DFT results

When one impact of a neutral 25 eV Ne atom on initially clean buckled-dimer Si(100)-p(2×2) with 13.5 F atoms added per nm² (incidence along the normal, b = 1.30 Å to F at height 0.8 Å above the top and b = 1.50 Å to F at height 0.6 Å above the top, aimed 0.1 Å from the highest Si atom, slab at 0 K, depths referenced to the host's highest atom, positive below, negative above) is calculated with r2SCAN molecular dynamics (remark: one trajectory, not a mean), the potential energy gain after 0.8 fs is 0.00 eV, the potential energy gain after 5 fs is 0.20 eV, the potential energy gain after 9.3 fs is 2.28 eV, the potential energy gain after 14.1 fs is 10.50 eV, the potential energy gain after 17.6 fs is 15.31 eV and the potential energy gain after 24.9 fs is 9.03 eV.
We ran r2SCAN+rVV10 on the etch step (*Ge)(*Si)(*SiH)GeF + HF(g) + H2O(g) → (*Ge)(*Si)GeF2 + *SiH2 + H2O(g) (HF breaking the Ge-Si dimer bond, with H2O as the proton's relay) on Si₀.₅Ge₀.₅(100)-2×1 with one H saturating the dangling bond of each dimer atom (reacting Ge (pre-reaction bonds Ge–F 1.77, Ge–Si 2.40/2.46, Ge–Ge 2.44 Å), 2.46 Å bond broken, 1.22 nm² slab cell) (remark: one random arrangement of the alloy) and found that its vibrational zero-point correction to ΔE‡ with respect to the pre-reaction adsorption complex is -0.09 eV, its zero-point energy correction to the TS energy with respect to the isolated reactants is 0.08 eV, its ZPE contribution to E_coads of both molecules before reaction is 0.17 eV and its ΔZPE of reaction (isolated reactants to isolated products) is 0.02 eV.
When a slab model of the antipolar orthorhombic Pbca ZrO₂ (100) surface (free-standing, 6 cation layers) (1 O replaced with 1 NH per face per 27 Å² surface unit cell, indices based on a 10.1 × 5.3 × 5.1 Å unit cell) is calculated with PBEsol on r2SCAN+rVV10 geometries (remark: not checked against measurements; the bare film is only metastable), the energy of reaction of the bare film with NH₃ to release H₂O, per O replaced by NH (exothermic if negative) is 1.336 eV.
We ran r2SCAN+rVV10 on rescaled r2SCAN geometries on N at a vacancy trap site in cubic Ta (space group Im3̄m) (vacancies in thermal equilibrium, N₂ partial pressure of 1 bar, neglecting compound formation) (remark: not checked against measurements; beyond the dilute limit, so only a formal value) and found that its log₁₀ solubility of N (N/host atomic ratio) at 100 °C is -0.2 and its log₁₀ solubility of N (N/host atomic ratio) at 400 °C is -1.5.
When an O atom (bonded to 2 In and 2 Zn; 3.29 Å from the defect) at an O vacancy holding one H (charge -1; as H on metal; the missing O was bonded to 3 In and 1 Ga; nearest metals In at 2.0 Å, Ga at 2.1 Å, In at 2.2 Å, In at 2.2 Å and Zn at 3.3 Å) in amorphous In-Ga-Zn oxide (In:Ga:Zn = 3:1:2) is calculated with DFT (r2SCAN) (remark: such values missed their lab check; a learned potential made the glass; it may ionize in a larger cell; metals trap two of the electrons, and in HSE06 such forms are almost never as stable as charge +1), the electric quadrupole coupling constant C_Q of the O-17 nucleus is 2.39 MHz and the EFG asymmetry parameter η is 0.65.
When the reaction Mo((CH3)3CN)2(N(CH3)2)* → Mo((CH3)3CN)(N(CH3)2)* + (CH3)3CN* on Si-terminated Mo5Si3(110) is calculated with RPBE//rev-vdW-DF2 (remark: this method puts whole depositions too far uphill; a ligand is bound by another atom than usual), the reaction energy with each species adsorbed separately is -0.98 eV.
We ran r2SCAN on r2SCAN+rVV10 geometries on a C atom (in C2H6Al; bonded to 3 H and Al; C-Al 1.95 Å) of the adsorbed product of the step AlMe3 → AlMe2* + Me* on TiO₂(110) (rutile, clean surface) (at a coverage of 0.87/nm²) (remark: the product may have lower forms) and found that its net Bader charge of the carbon atom in the ground state is -0.67 e, its C Bader charge (core-hole state, incl. hole charge) is -1.35 e and its gain in QTAIM electron population of the adsorbate due to the core hole (exaggerates the charge transfer) is 0.17.
We ran harmonic transition-state theory on r2SCAN+rVV10//rev-vdW-DF2 on the reaction CHOH* → COH* + H* on Si/Ti-terminated C54-TiSi2(131) (axes a < b < c) (remark: the same calculation in rev-vdW-DF2 missed its lab check on barriers) and found that its log10 of the forward rate constant in s⁻¹ at 200 °C is 4.0, its log10 of the forward rate constant in s⁻¹ at 300 °C is 5.6, its log10 of the forward rate constant in s⁻¹ at 400 °C is 6.7 and its log10 of the site-normalized backward rate constant in s⁻¹ at unit coverages, 300 °C is 8.4.
When the Si–vacancy complex (Si(Al)–V(Al)) in alpha-Al₂O₃ (space group R3̄c) (charge -1, spin 1/2, about C1 symmetry, nucleus: Si with 6 O at 1.75 to 1.88 Å, part of the defect, 7.92 Å from the atom with the most spin) is calculated with r2SCAN on HSE06 geometries (remark: the isotropic part lacks core polarization), the ²⁹Si isotropic hyperfine coupling constant is 0.31 MHz and the axial component b of the ²⁹Si hyperfine tensor (A∥ = a + 2b) is -0.09 MHz.
We ran DFT-PBEsol on diffusion of the pair of substitutional Mg and a vacancy on Ni sites along the (011) twin boundary in MnP-type NiSi (remark: not checked against measurements) and found that its energy of the defect at the boundary minus that of the same defect in bulk NiSi is -0.92 eV.
When the C–Mg complex (C(N)–Mg(Al)) in w-AlN (charge +1, spin 1/2, about C1 symmetry, nucleus: N with 1 C at 1.59 Å and 3 Al at 1.83 to 1.99 Å, 1.59 Å from the atom with the most spin) is calculated with hybrid DFT (HSE06) (remark: this charge is never the stable one), the isotropic ¹⁴N hfcc is 2.10 MHz, the dipolar hyperfine coupling T of ¹⁴N (A∥ = A_iso + 2T) is 5.06 MHz, the ¹⁴N nuclear quadrupole coupling constant is 4.34 MHz, the EFG asymmetry parameter η is 0.29, the site spin magnetisation (Voronoi-cell integration) is 0.082 electrons and the integrated s spin density inside the atomic PAW sphere is 0.002 electrons.
We ran r2SCAN+rVV10 on the band of the symmetric In-C stretch of CH3 bonded to In (one mode per cell) at the reacting site after the step O-H* + InMe3 → O-InMe2* + CH4 on hydroxylated monoclinic HfO2(-111), with 2.3 terminal OH and 2.3 bridging OH per nm² (1.3 nm² cell) (remark: such values missed their lab check in r2SCAN+rVV10; noisy force constants; the product may have lower forms) and found that its harmonic normal-mode frequency is 472 1/cm and its harmonic vibrational frequency upon H-to-D isotopic substitution is 428 1/cm.